Calculated properties

Compound & Symmetry & Case & Method & Result \\
\hline
IrSb2 & No. 14 & - & r²SCAN & EFG tensor eigenvalue V_zz for Ir 15.9 ×10²¹ V/m²; EFG asymmetry parameter η at the Ir site 0.55; modulus of the iridium nuclear quadrupole coupling e²Qq/h 313 MHz; highest-frequency Ir NQR line 164 MHz \\
AlAuS2 & No. 15 & 197Au Mössbauer resonance & r²SCAN & nuclear quadrupole splitting of Au -4.30 mm/s; EFG tensor eigenvalue V_zz for Au -40.2 ×10²¹ V/m²; EFG asymmetry parameter η at the Au site 0.20 \\